DFT (r2SCAN) gives Sr3Zn2Si4 (C2/m) a calculated band gap of 0.0 eV.